Task: estimate the DFT-PBEsol result for the band of the Al-O stretch of OH bonded to two Al and Hf (mixed with the motion of the slab's own bonds; antisymmetric Al-O stretch of OH bonded to two Al; the lower in wavenumber of 2 such; one mode per cell) at the reacting site before the step O-H* + (O)2HfCl2* → (O)3HfCl* + HCl (earlier: HfCl4 binds at O-H and loses Cl as HCl, then the grafted group loses Cl as HCl to another O-H) on hydroxylated α-Al2O3(0001) slab bearing 15.3 bridging OH per square nanometer of surface (cell area 1.4 nm²) (remark: such values missed their lab check in r2SCAN+rVV10; less sure, as it couples to atoms that were held).
Answer: harmonic normal-mode frequency 589 1/cm

Q: What does DFT (r2SCAN) give for interstitial O in the near-interface region of the Al2O3/Ga-terminated GaAs(001) system (1.0 Å into the amorphous Al2O3 from interface 2, the lower cation-terminated (001) face of GaAs against Al2O3, bonded to 1 Al + 2 Ga at charge +2, bonded to 1 Al + 2 Ga at charge -2, Fermi level at the VBM of GaAs, against O2 molecules) (remark: one site in one model; the defect moves or rebonds away from this site; its depth differs with its charge; not checked against measurements)?
A: The defect formation energy in charge state +2 is -1.57 eV.

Task: estimate the r2SCAN+rVV10 result for indium- and lanthanum-codoped wurtzite AlN, with 12.5% and 12.5% of cation sites occupied, respectively (zero stress, single Al36In6La6N48 SQS, homogeneous polarization switching via the nonpolar h-BN-like phase) (remark: not checked against measurements).
Answer: ΔEsw (switching barrier) 306.0 meV per formula unit, ΔE(reversed − initial), same dopant site occupancy 6.3 meV per formula unit and half the switched polarization along c 121.0 μC cm⁻²

Q: What does r2SCAN + T-matrix and Boltzmann transport give for an Ir-on-Ge substitution in zinc blende Ge0.5Si0.5 (modeled as ordered, uncharged defect, 1 unpaired e⁻) (remark: this method missed its lab check; leaves out scattering by the defect's spin or reorientation; the real, disordered material conducts heat much less well)?
A: The phonon thermal conductivity at room temperature and a defect density of 1 × 10¹⁷ cm⁻³ is 125 W m⁻¹ K⁻¹, the lattice thermal conductivity at room temperature for a defect concentration of 1 × 10¹⁸ cm⁻³ is 109 W m⁻¹ K⁻¹, the lattice thermal conductivity at room temperature for a defect concentration of 1 × 10¹⁹ cm⁻³ is 72.7 W m⁻¹ K⁻¹ and the phononic thermal conductivity at room temperature with 1 × 10²⁰ defects per cubic centimeter is 31.0 W m⁻¹ K⁻¹.